P-type conduction in SrInAsO [P6<sub>3</sub>mc, no. 186] was studied in HSE06 + spin-orbit coupling, where its S (300 K, doping 1e+18 cm⁻³) equals 399 μV/K, its S (300 K, doping 1e+19 cm⁻³) equals 212 μV/K, its S (300 K, doping 1e+20 cm⁻³) equals 83 μV/K and its S (300 K, doping 1e+21 cm⁻³) equals 40 μV/K.
Within DFT (r2SCAN), CdAs<sub>2</sub>O<sub>6</sub> [P-31m, no. 162] is found to have a Cd RMS displacement per axis at 0 K of 0.037 Å, an As RMS displacement per axis at 0 K of 0.032 Å and an O RMS displacement per axis at 0 K of 0.051 Å.
Electron carriers in double perovskite Ca<sub>3</sub>WO<sub>6</sub> was studied in HSE06 + spin-orbit coupling, where its S (900 K, doping 1e+18 cm⁻³) equals -750 μV/K, its S (900 K, doping 1e+19 cm⁻³) equals -552 μV/K, its S (900 K, doping 1e+20 cm⁻³) equals -356 μV/K and its S (900 K, doping 1e+21 cm⁻³) equals -176 μV/K.
Within r²SCAN+rVV10, ordered GeSe<sub>0.875</sub>S<sub>0.125</sub> [P-1, no. 2] is found to have an average on-site IFC (Ge) of 92 N/m, an average on-site IFC (Se) of 105 N/m and an average on-site IFC (S) of 104 N/m.
Within DFT (r2SCAN), Sr<sub>2</sub>Mg(BO<sub>3</sub>)<sub>2</sub> [C2/m, no. 12] is found to have an ε<sub>s</sub> of 10.
Within r²SCAN+U, Ba2CoNbO6 [I4/mmm] (at 600 K) is found to have a median mean free path of heat carriers of 3.4 nm, a median phonon group velocity (heat-carrying modes) of 3.1 km/s and a median lifetime of heat-carrying phonons of 1.9 ps.
LaAg<sub>2</sub>BiS<sub>4</sub> [P2/m, no. 10] was studied in DFT (r2SCAN) (remark: has imaginary modes; without LO-TO splitting), where its highest-frequency Γ mode without LO–TO splitting equals 273 cm-1.
SrPd<sub>3</sub>O<sub>4</sub> [Pm-3n, no. 223] was studied in r²SCAN + spin-orbit coupling (remark: The undoped crystal's own electrons and holes change the coefficient by 10 μV/K or more up to 10²⁰ per cm³ at 300 K, up to 10²¹ at 600 K and up to 10²¹ at 900 K, and the second set's often at heavier doping and lower temperature too. Those values, of which some even have their sign reversed, hang on the overlap, and on giving electrons and holes the same relaxation time. r2SCAN can close a real gap), where its relaxation-time-normalized electrical conductivity of the undoped crystal at room temperature equals 13 ×10¹⁸ per Ω m s, its relaxation-time-normalized electrical conductivity of the undoped crystal at 600 K equals 24 ×10¹⁸ per Ω m s and its relaxation-time-normalized electrical conductivity of the undoped crystal at 900 K equals 34 ×10¹⁸ per Ω m s.
Within DFT (r2SCAN), Ba<sub>3</sub>HfZr<sub>2</sub>O<sub>9</sub> [P-3m1, no. 164] is found to have a Ba RMS displacement per axis at 0 K of 0.037 Å, a Hf RMS displacement per axis at 0 K of 0.026 Å, a Zr RMS displacement per axis at 0 K of 0.031 Å and an O RMS displacement per axis at 0 K of 0.063 Å.
Cu<sub>2</sub>SiTe<sub>3</sub> [Cc, no. 9] was studied in r²SCAN+rVV10 and r²SCAN, where its maximum longitudinal piezoelectric modulus e equals 0.24 C/m2, its piezoelectric coefficient d<sub>33</sub> maximized over crystal orientation equals 2.9 pC/N, its largest shear component of the piezoelectric strain tensor equals 3.9 pC/N, its hydrostatic charge coefficient d<sub>h</sub> (absolute value) equals 0.9 pC/N, its max. longitudinal piezo voltage constant g equals 18.3 mV m/N and its maximum thickness-mode electromechanical coupling coefficient k_t² equals 0.3 %.
Within DFT (r2SCAN), RbCa(CO3)F [P-62m] (remark: signs depend on the cell's orientation) is found to have a r<sub>11</sub>^ion of -1.34 pm/V.
Within r²SCAN+U and HSE06, Fe<sub>2</sub>B<sub>2</sub>O<sub>5</sub> [P-1, no. 2] is found to have an ε<sub>s</sub> of 9.
AuSiAs [C2, no. 5] was studied in DFT (r2SCAN), where its largest linear electro-optic coefficient equals 2.67 pm/V, its maximum electro-optic figure of merit n³r equals 238 pm/V and its largest n³r divided by the dielectric constant along the field equals 11.5 pm/V.
YbAgO<sub>2</sub> [R-3m, no. 166] (T = 300 K) was studied in DFT (r2SCAN), where its frequency below which phonons contribute 50% of κ<sub>L</sub> equals 64 cm-1 and its frequency below which phonons contribute 90% of κ<sub>L</sub> equals 147 cm-1.
Electron carriers in Ca<sub>2</sub>Bi<sub>2</sub>O<sub>7</sub> [Imma, no. 74] was studied in r²SCAN + spin-orbit coupling (remark: The undoped crystal's own electrons and holes change the coefficient by 10 μV/K or more up to 10¹⁸ per cm³ at 900 K, and the second set's often at heavier doping and lower temperature too. Those values hang on the gap, and on giving electrons and holes the same relaxation time. r2SCAN usually makes a gap too narrow. HSE06 gives these bands a gap of 1.93 eV), where its S (600 K, doping 1e+18 cm⁻³) equals -430 μV/K, its S (600 K, doping 1e+19 cm⁻³) equals -238 μV/K and its S (600 K, doping 1e+20 cm⁻³) equals -86 μV/K.
Within DFT (r2SCAN), CrB-type ZrAl [Cmcm] is found to have a vibrational Helmholtz energy A<sub>vib</sub> at 50 K of 40 meV per atom, a vibrational Helmholtz energy A<sub>vib</sub> at 100 K of 37 meV per atom, a vibrational Helmholtz energy A<sub>vib</sub> at 200 K of 23 meV per atom, a vibrational Helmholtz energy A<sub>vib</sub> at 298 K of -1 meV per atom, a vibrational Helmholtz energy A<sub>vib</sub> at 600 K of -117 meV per atom and a vibrational Helmholtz energy A<sub>vib</sub> at 1000 K of -330 meV per atom.
orthorhombic Sr4CrRuO8 [Cmmm, no. 65] was studied in r²SCAN+U and HSE06, where its max. polar LO freq. equals 763 cm-1.
Within DFT (r2SCAN), SiO2 [Cc] is found to have a maximum longitudinal piezoelectric modulus e of 0.13 C/m2, a maximum thickness-mode electromechanical coupling coefficient k_t² of 0.9 %, a max. thickness-shear k² of 1.7 %, a largest effective transverse piezoelectric coefficient of a clamped film of 0.16 C/m2 and an energy-harvesting figure of merit FOM_max of 0.7 GPa.
Within DFT (r2SCAN), Ta<sub>2</sub>O<sub>5</sub> [Pbam, no. 55] is found to have a Fröhlich coupling constant α for electrons of 2.39, a polaron binding energy for electrons of 204 meV, an e⁻ polaron eff. mass of 1.4 m_0, a Frohlich coupling strength for holes of 6.34 and an effective LO phonon energy ħω_LO of 82 meV.
In<sub>2</sub>Se<sub>3</sub> [C2/m, no. 12] (T = 300 K) was studied in r²SCAN+rVV10, where its phonon frequency at 50% of cumulative κ<sub>lat</sub> (grain size 100 nm) equals 38 cm-1 and its phonon frequency at 90% of cumulative κ<sub>lat</sub> (grain size 100 nm) equals 141 cm-1.
Holes in Ag2BeSnS4 [I-4] was studied in HSE06 + spin-orbit coupling, where its S (900 K, doping 1e+18 cm⁻³) equals 797 μV/K, its S (900 K, doping 1e+19 cm⁻³) equals 598 μV/K, its S (900 K, doping 1e+20 cm⁻³) equals 400 μV/K and its S (900 K, doping 1e+21 cm⁻³) equals 204 μV/K.
Hf2SeS3 [P-3m1] (at 600 K) was studied in r²SCAN+rVV10, where its 3rd-order/2nd-order force ratio in percent for thermal displacements with classical statistics equals 23, its four-phonon scattering as a percentage of all scattering of heat-carrying phonons equals 14 and its percent of lattice heat conduction due to interband phonon tunneling equals 7.
P-type conduction in alpha-AgGaO<sub>2</sub> [R-3m, no. 166] was studied in HSE06 + spin-orbit coupling, where its S (900 K, doping 1e+18 cm⁻³) equals 817 μV/K, its S (900 K, doping 1e+19 cm⁻³) equals 618 μV/K, its S (900 K, doping 1e+20 cm⁻³) equals 420 μV/K and its S (900 K, doping 1e+21 cm⁻³) equals 224 μV/K.
Within DFT (r2SCAN), orthorhombic YAlO<sub>3</sub> is found to have an average linear thermal expansivity at room temperature of 6.9 10⁻⁶/K, a mean coefficient of linear thermal expansion from 300 to 1000 K of 8.6 10⁻⁶/K, a full-QHA average linear expansion coefficient α at room temperature of 7.1 10⁻⁶/K, a mean Gruneisen coefficient γ(300 K) of 1.42, a (∂P/∂T)_V at room temperature of 4.2 MPa/K and a zero-point volume expansion of 0.84 % of volume. When it is measured, the linear thermal expansion coefficient is 9 10⁻⁶/K (perovskite, single crystal).
Within r²SCAN and HSE06, Sr<sub>2</sub>TbRuO<sub>6</sub> [P2<sub>1</sub>/c, no. 14] is found to have an electronic dielectric constant of 4.82, an ionic dielectric constant of 17.2, a refractive index (RI) of 2.19, an optical anisotropy Δn of 0.017, an optical reflectivity at photon energies below E<sub>g</sub> of 0.140 and an electronic contribution to the polarizability of 18.4 Å³ per formula unit.
SeF [P1, no. 1] was studied in r²SCAN and r²SCAN+rVV10, where its max. polar LO freq. equals 687 cm-1.
Within DFT (r2SCAN), CrB-type TaB is found to have a T<sub>c</sub> (μ* = 0.10) of 0.00 K and a T<sub>c</sub> (μ* = 0.16) of 0.00 K.
Within r²SCAN + spin-orbit coupling, pseudocubic Si3P4 [P-43m] (remark: The undoped crystal's own electrons and holes change the coefficient by 10 μV/K or more up to 10¹⁸ per cm³ at 600 K and up to 10¹⁹ at 900 K, and the second set's often at heavier doping and lower temperature too. Those values hang on the gap, and on giving electrons and holes the same relaxation time. r2SCAN usually makes a gap too narrow. HSE06 gives these bands a gap of 1.02 eV) is found to have a S (undoped, τ ∝ 1/DOS, 300 K) of -280 μV/K, a S (undoped, τ ∝ 1/DOS, 600 K) of -346 μV/K and a S (undoped, τ ∝ 1/DOS, 900 K) of -277 μV/K.
Within r²SCAN+rVV10 and r²SCAN, GeSi<sub>2</sub>As<sub>3</sub> [C2/m, no. 12] is found to have a Fröhlich coupling constant α for electrons of 0.071, a polaron binding energy for electrons of 2.4 meV, an e⁻ polaron eff. mass of 0.36 m_0, a Frohlich coupling strength for holes of 0.105, a polaron binding energy E<sub>p</sub> (holes) of 3.5 meV and a hole effective mass including the polaron correction of 0.60 m_0.
InOCl [Pmmn, no. 59] was studied in r²SCAN+rVV10, where its computed direct band gap equals 3.36 eV.
Cd<sub>2</sub>GeP<sub>4</sub> [Pnma, no. 62] was studied in HSE06 + spin-orbit coupling, where its relaxation-time-normalized electrical conductivity of the undoped crystal parallel to the a axis at 600 K equals 4.2e-05 ×10¹⁸ per Ω m s, its relaxation-time-normalized electrical conductivity of the undoped crystal parallel to the a axis at 900 K equals 0.0048 ×10¹⁸ per Ω m s, its intrinsic σ/τ along b at 600 K equals 4.1e-05 ×10¹⁸ per Ω m s, its intrinsic σ/τ along b at 900 K equals 0.0047 ×10¹⁸ per Ω m s, its σ<sub>c</sub>/τ (undoped, 600 K) equals 2.8e-05 ×10¹⁸ per Ω m s and its σ<sub>c</sub>/τ (undoped, 900 K) equals 0.0030 ×10¹⁸ per Ω m s.
Within DFT (r2SCAN), Ba6Mg7H26 [Immm] is found to have an ε<sub>s</sub> of 14.